DFT results

compound  space group  theory  result
norbergite-type Fe3BO6  -  r²SCAN+U  rms displacement of O along the a axis at 298 K 0.070 Å; root mean square displacement (RMSD) of O along the crystallographic b axis at 298 K 0.071 Å; 298 K rms displacement ⟨u_c²⟩^(1/2) of oxygen atoms 0.068 Å
La3YO6  R-3  r2SCAN meta-GGA  298 K rms displacement ⟨u_c²⟩^(1/2) of lanthanum atoms 0.075 Å; La RMS displacement ⊥ c at 298 K 0.069 Å; 298 K rms displacement ⟨u_c²⟩^(1/2) of yttrium atoms 0.073 Å; Y RMS displacement ⊥ c at 298 K 0.069 Å; 298 K rms displacement ⟨u_c²⟩^(1/2) of oxygen atoms 0.093 Å; O RMS displacement ⊥ c at 298 K 0.086 Å
orthorhombic ZnCoSnO4  Imma, #74  r²SCAN+U  rms displacement of Sn along the a axis at 298 K 0.067 Å; root mean square displacement (RMSD) of Sn along the crystallographic b axis at 298 K 0.053 Å; 298 K rms displacement ⟨u_c²⟩^(1/2) of tin atoms 0.060 Å; rms displacement of O along the a axis at 298 K 0.075 Å; root mean square displacement (RMSD) of O along the crystallographic b axis at 298 K 0.070 Å; 298 K rms displacement ⟨u_c²⟩^(1/2) of oxygen atoms 0.073 Å
triclinic RbNbO3  P-1, #2  r2SCAN meta-GGA  rms displacement of Rb along the a axis at 298 K 0.196 Å; root mean square displacement (RMSD) of Rb along the crystallographic b axis at 298 K 0.191 Å; 298 K rms displacement ⟨u_c²⟩^(1/2) of rubidium atoms 0.213 Å; rms displacement of Nb along the a axis at 298 K 0.082 Å; root mean square displacement (RMSD) of Nb along the crystallographic b axis at 298 K 0.099 Å; 298 K rms displacement ⟨u_c²⟩^(1/2) of niobium atoms 0.093 Å
triclinic PbAl(OH)2F3  P-1, #2  r²SCAN+rVV10  rms displacement of Pb along the a axis at 298 K 0.108 Å; root mean square displacement (RMSD) of Pb along the crystallographic b axis at 298 K 0.113 Å; 298 K rms displacement ⟨u_c²⟩^(1/2) of lead atoms 0.097 Å; rms displacement of Al along the a axis at 298 K 0.083 Å; root mean square displacement (RMSD) of Al along the crystallographic b axis at 298 K 0.106 Å; 298 K rms displacement ⟨u_c²⟩^(1/2) of aluminum atoms 0.086 Å
trigonal YScIrO6  P-31c, #163  r2SCAN meta-GGA  298 K rms displacement ⟨u_c²⟩^(1/2) of yttrium atoms 0.066 Å; Y RMS displacement ⊥ c at 298 K 0.077 Å; 298 K rms displacement ⟨u_c²⟩^(1/2) of scandium atoms 0.090 Å; Sc RMS displacement ⊥ c at 298 K 0.066 Å; 298 K rms displacement ⟨u_c²⟩^(1/2) of iridium atoms 0.066 Å; Ir RMS displacement ⊥ c at 298 K 0.054 Å
inverse spinel MgIn2O4  Imma, #74  r2SCAN meta-GGA  rms displacement of Mg along the a axis at 298 K 0.075 Å; root mean square displacement (RMSD) of Mg along the crystallographic b axis at 298 K 0.079 Å; 298 K rms displacement ⟨u_c²⟩^(1/2) of magnesium atoms 0.074 Å; rms displacement of In along the a axis at 298 K 0.069 Å; root mean square displacement (RMSD) of In along the crystallographic b axis at 298 K 0.066 Å; 298 K rms displacement ⟨u_c²⟩^(1/2) of indium atoms 0.068 Å
orthorhombic AuAsS  Pca2_1, #29  r²SCAN+rVV10  rms displacement of S along the a axis at 298 K 0.148 Å; root mean square displacement (RMSD) of S along the crystallographic b axis at 298 K 0.089 Å; 298 K rms displacement ⟨u_c²⟩^(1/2) of sulfur atoms 0.090 Å
tetragonal PtAlCrO6  P4_2nm, #102  r2SCAN meta-GGA  298 K rms displacement ⟨u_c²⟩^(1/2) of platinum atoms 0.041 Å; Pt RMS displacement ⊥ c at 298 K 0.044 Å; 298 K rms displacement ⟨u_c²⟩^(1/2) of aluminum atoms 0.053 Å; Al RMS displacement ⊥ c at 298 K 0.060 Å; 298 K rms displacement ⟨u_c²⟩^(1/2) of chromium atoms 0.047 Å; Cr RMS displacement ⊥ c at 298 K 0.055 Å
tetragonal Tm2Ge2O7  P4_12_12, #92  r2SCAN meta-GGA  298 K rms displacement ⟨u_c²⟩^(1/2) of thulium atoms 0.063 Å; Tm RMS displacement ⊥ c at 298 K 0.063 Å; 298 K rms displacement ⟨u_c²⟩^(1/2) of germanium atoms 0.068 Å; Ge RMS displacement ⊥ c at 298 K 0.060 Å; 298 K rms displacement ⟨u_c²⟩^(1/2) of oxygen atoms 0.086 Å; O RMS displacement ⊥ c at 298 K 0.088 Å
Ca2MnGaO5  Pnma  r²SCAN+U  rms displacement of Ga along the a axis at 298 K 0.072 Å; root mean square displacement (RMSD) of Ga along the crystallographic b axis at 298 K 0.068 Å; 298 K rms displacement ⟨u_c²⟩^(1/2) of gallium atoms 0.075 Å; rms displacement of O along the a axis at 298 K 0.093 Å; root mean square displacement (RMSD) of O along the crystallographic b axis at 298 K 0.092 Å; 298 K rms displacement ⟨u_c²⟩^(1/2) of oxygen atoms 0.087 Å
monoclinic Ba(ClO3)2·H2O  C2/c, #15  r2SCAN meta-GGA  rms displacement of Ba along the a axis at 298 K 0.118 Å; root mean square displacement (RMSD) of Ba along the crystallographic b axis at 298 K 0.117 Å; 298 K rms displacement ⟨u_c²⟩^(1/2) of barium atoms 0.111 Å; rms displacement of H along the a axis at 298 K 0.246 Å; root mean square displacement (RMSD) of H along the crystallographic b axis at 298 K 0.190 Å; 298 K rms displacement ⟨u_c²⟩^(1/2) of hydrogen atoms 0.199 Å